Within PBEsol, the MgVMo3N6 (11-24) surface (P-6c2, hexagonal) is found to have a work function of 3.98 eV.